- CoSi$_2$(111) without adsorbates, its outer trilayer consisting of one Co plane between two Si planes, surface Co atom (bonded to 7 Si, and to Al of the adsorbate; 0.6 Å below the adsorbate-free surface's top heavy atom) beside intact adsorbed AlMe2(OiPr), surface concentration Γ = 0.91 nm⁻²: r2SCAN+rVV10 (remark: at best metastable, as a reacted form is lower) length of the shortest cobalt–silicon bond 2.23 Å, maximum Co–Si bond length 2.33 Å, bond length between surface Co and adsorbate Al 2.61 Å